Simulation summary

According to r2SCAN+rVV10//rev-vdW-DF2, the reaction Ni(Me-amd)* → Ni(CH3NC(CH3)NCH2)* + H* on Ni(111) (Me-amd: N,N'-dimethylacetamidinate) (remark: the same calculation in rev-vdW-DF2 missed its lab check) has a barrier height from the adsorbed reactant to the transition state of 0.79 eV. At the RPBE//rev-vdW-DF2 level, SiH2(ads) → SiH(ads) + H(ads) on NiSi(111) with mixed Ni/Si termination (remark: the saddle has no imaginary mode on a rigid slab; the surface itself rearranges) shows a barrier height from the adsorbed reactant to the transition state of 0.34 eV. At the optB88-vdW//rev-vdW-DF2 level, *CH3O → *CH3 + *O on Al3Ta(110) (Al-terminated) (remark: the same calculation in rev-vdW-DF2 missed its lab check; a structure isn't fully relaxed) shows a barrier height from the adsorbed reactant to the transition state of 1.45 eV. According to r2SCAN+rVV10//rev-vdW-DF2, the reaction Ta(CH3)(NH3)Cl2* → Ta(NH3)Cl2* + CH3* on N-terminated ε-TaN(10-11) (remark: the same calculation in rev-vdW-DF2 missed its lab check) has a barrier height from the adsorbed reactant to the transition state of 0.45 eV. According to r2SCAN+rVV10//rev-vdW-DF2, Ti(NH)I4* dissociation into TiI4* and NH* on the N/Ti-terminated TiN(100) surface (remark: the same calculation in rev-vdW-DF2 missed its lab check; the saddle has no imaginary mode on a rigid slab) has a barrier height from the adsorbed reactant to the transition state of 2.23 eV. At the RPBE//rev-vdW-DF2 level, the surface reaction PO(ads) → O(ads) + P(ads) on Si-terminated CoSi2(111) shows a barrier height from the adsorbed reactant to the transition state of 0.91 eV. At the r2SCAN+rVV10//rev-vdW-DF2 level, dissociation of adsorbed C2H2 into 2 adsorbed CH on the Si-terminated tetragonal WSi2(112) surface (remark: the same calculation in rev-vdW-DF2 missed its lab check; the surface itself rearranges) shows a barrier height from the adsorbed reactant to the transition state of 1.05 eV and a transition-state energy referenced to the vapour-phase reactant of -1.51 eV. According to RPBE//rev-vdW-DF2, the surface reaction NH* → H* + N* on the Si-terminated MnP-type RhSi(011) surface (axes b < a < c) has a barrier height from the adsorbed reactant to the transition state of 1.73 eV.